DFT results

Crystal  Symmetry  System  Method  Remark  Result
alpha-Al2O3  R-3c  Hf on Al's site next to a vacancy of Al, charge -1, spin 1/2, about C1 symmetry, nucleus: Al with 6 O at 1.88 to 1.94 Å, part of the defect, 3.66 Å from the atom with the most spin  HSE06  -  aluminum-27 nuclear quadrupole coupling eQV_zz/h 4.03 MHz; electric field gradient asymmetry parameter 0.37; Voronoi spin population of the atom 0.000 electrons
m-hafnia  -  W-Zr pair (W_Hf–Zr_Hf), charge +1, spin 1/2, about C1 symmetry, nucleus: O with 1 W at 1.91 Å and 2 Hf at 2.15 to 2.19 Å, 1.91 Å from the atom with the most spin  DD-PBE0 on HSE06 geometries  -  ¹⁷O isotropic hyperfine coupling constant 3.50 MHz; anisotropic part b of the ¹⁷O hyperfine interaction (A∥ = a_iso + 2b) -5.94 MHz; e²qQ/h for ¹⁷O 2.67 MHz; Voronoi spin population of the atom 0.030 electrons
wurtzite GaN  P63mc  In on Ga's site next to a vacancy of Ga, charge -2, spin 1/2, about Cs symmetry, nucleus: N with 4 Ga at 1.94 to 1.97 Å, 2.96 Å from the atom with the most spin, mean of 2 alike  DD-PBE0 on HSE06 geometries  -  ¹⁴N Fermi contact hyperfine constant 4.99 MHz; dipolar hyperfine coupling T of ¹⁴N (A∥ = A_iso + 2T) 2.33 MHz; ¹⁴N nuclear quadrupole coupling constant 0.15 MHz; Voronoi spin population of the atom 0.040 electrons
amorphous Ga2O3  -  Ga atom (bonded to 4 O; to 5 O without the defect; 3.41 Å from the defect) at interstitial H (charge -1; as H on metal; nearest metals Ga at 1.6 Å, Ga at 1.9 Å, Ga at 2.9 Å, Ga at 3.0 Å and Ga at 3.4 Å)  HSE06 on r2SCAN geometries  such values missed their lab check; a learned potential made the glass; usually not the lowest form at this charge; includes a lasting rearrangement of the glass  ⁷¹Ga quadrupole coupling C_Q (eQV_zz/h) 17.5 MHz
the reaction Co(iPr-dad)2* → Co(iPr-dad)* + iPr-dad* on Co/Si-terminated CoSi(100) precovered with 15.4 Si per nm²  -  1.56 nm² cell, iPr-dad: 1,4-diisopropyl-1,4-diazabutadiene  harmonic transition-state theory on rev-vdW-DF2  this method missed its lab check on clean surfaces' barriers; the surface itself rearranges; an adsorbed state may be short-lived; the barrier may be far too high, as the path may not begin at the reactant's lowest pose; the layer is metastable; only an estimate, as no saddle converged  log10(k1/s⁻¹), forward step, T = 200 °C 6.3; log10(k1/s⁻¹), forward step, T = 300 °C 7.2; log10(k1/s⁻¹), forward step, T = 400 °C 7.8
adsorbed CH3OH splitting into adsorbed CH3 and OH on the η2-CuAl(001) slab (Al/Cu-terminated, axes b < c < a)  -  -  RPBE//rev-vdW-DF2  not checked against measurements  surface reaction energy ΔE, each adsorbate in its own cell -1.63 eV
diffusion of Al along the (11-23)[1-100] symmetric tilt GB in hcp Ru  -  -  r2SCAN  this method missed its lab check  diffusion activation energy along [1-100], including any defect formation 2.26 eV; diffusion activation energy along [11-2-2], including any defect formation 2.79 eV; minimum activation energy over directions, referenced to bulk diffusion -2.50 eV; activation energy in the easiest direction minus the bulk value, plus the segregation energy -3.28 eV
oxidation of the Si-H bond of SiH2(SiH3)-H by H2O2 in F⁻-containing aqueous solution, SiH2(SiH3)-H modelling Si  -  1 mol dm⁻³ preassociated etchant, 3 further water molecules treated explicitly, oxidation in more than one elementary step  ωB97M-V/C-PCM//B3LYP-D4  this method missed its lab check; the change with temperature is unreliable  common logarithm of the transition-state theory (TST) rate per bond per second with 1 molar pre-associated etchant at 80 °C -6.9